Computed values

At the RPBE on r²SCAN geometries level, the recoil ejection of F from the surface of Si(100)-(2×1), with one Cl on each dimer atom, then modified (Cl replaced by F: 6.8 per nm²) (kick along the outward normal to the F atom, which has 1 F-Si bond to the surface and is outermost, 1.18 nm² cell at 0 K) (remark: the same calculation in r2SCAN missed its lab check on differences between elements' cohesive energies) shows a neutral F removal energy at frozen geometry of 5.50 eV.
At the PBEsol on r²SCAN geometries level, the recoil ejection of Si from the surface of bare Si0.5Ge0.5(100), with buckled dimers (p(2×2)) (kick 50° from the outward normal at a random open azimuth to the Si atom, which has 3 Si-Ge bonds to the surface and lies 0.88 Å below the highest atom, 1.22 nm² cell at 0 K) (remark: not checked against measurements) shows a neutral Si removal energy at frozen geometry of 6.21 eV.
According to HSE06 on r²SCAN geometries, the recoil ejection of CH3 from the surface of α-cristobalite SiO2(101) with 4.9 Si-CH3 per nm² (kick along the outward normal to the group CH3 as a whole, which has 1 C-Si bond to the surface and whose C lies 0.70 Å below the highest atom, 1.63 nm² cell at 0 K) (remark: not checked against measurements) has a single-point removal energy of neutral CH3 with no geometry optimization of 4.59 eV.